Simulation summary

Crystal; System; Method; Remark; Result
GeCl4 adsorption complex on fully NH-terminated TiN(111), the NH sitting in the following N layer positions; coverage 1.08 per nm², intact; r2SCAN+rVV10; "an idealized termination; at best metastable, as a reacted form is lower in r2SCAN+rVV10"; "shortest non-bonded adsorbate Cl to surface H distance 2.62 Å; largest change in Ge-Cl bond length on adsorption 0.108 Å"
ClF3 adsorbed on 4H-SiC(0001), with one H on each top Si atom; coverage 1.02 per nm², intact; r2SCAN+rVV10; at best metastable, as a reacted form is lower in r2SCAN+rVV10; "shortest non-bonded adsorbate Cl to surface H distance 2.26 Å; largest change in Cl-F bond length on adsorption 0.016 Å"
MoCl5 adsorbed on Si(111), with one H on each top Si atom; coverage 0.87 per nm², intact; r2SCAN+rVV10; the gap nearly closes, so it's sensitive to the cell and method; "shortest non-bonded adsorbate Cl to surface H distance 2.92 Å; largest change in Mo-Cl bond length on adsorption 0.035 Å"
HCl adsorption on AlN(10-10) bearing Al–NH2 and N–H terminations, one per top atom; coverage 1.08 per nm², intact; r2SCAN+rVV10; at best metastable, as a reacted form is lower in r2SCAN+rVV10; "shortest non-bonded adsorbate Cl to surface H distance 2.72 Å; largest change in Cl-H bond length on adsorption 0.005 Å"
β-Si3N4(10-10) surface bearing 4.5 NH2 and 4.5 NH per nm², with adsorbed HCl; coverage 0.76 per nm², intact; r2SCAN+rVV10; at best metastable, as a reacted form is lower in r2SCAN+rVV10; "shortest non-bonded adsorbate Cl to surface H distance 2.65 Å; largest change in Cl-H bond length on adsorption 0.004 Å"